| compound | case | method | remark | ground-state intrinsic atomic orbital (IAO) charge on the zinc atom [e] |
|---|---|---|---|---|
| amorphous In3GaZn2O8 capped with amorphous Al2O3 | Zn atom (bonded to 4 O at 1.95 to 2.07 Å; 1.3 Å from the defect's centre; 0.7 Å into the amorphous In3GaZn2O8 from the interface) at an In vacancy with added 2 H (charge +1; 1.5 Å into the amorphous In3GaZn2O8 from the interface) in a stack | hybrid DFT (HSE06) | one small model of the interface; includes a wider rearrangement of the stack | 1.54 |
| model 2 of an amorphous SiO2 film on amorphous InGaZnO4 | Zn atom (bonded to 4 O at 1.84 to 2.14 Å; 3.5 Å from the defect's centre; 1.6 Å into the amorphous InGaZnO4 from the interface) at an O vacancy with added H (charge +1; 0.1 Å into the amorphous SiO2 from the interface) in a stack | hybrid DFT (HSE06) | one small model of the interface; includes a wider rearrangement of the stack | 1.53 |